Simulation summary

Q: What does perturbation theory (r²SCAN) give for Sr₄PdO₆ (R3̄c)?
A: The electronic contribution to the dielectric constant as entered in AMSET is 4.6.